Calculated properties

monoclinic Al₄S₃Se₃ (P2/m) / PBE+D3(BJ) / volume 20 Å³/atom
tetragonal In₄AlPSb₄ (P4mm) / DFT-LDA / volume 26 Å³/atom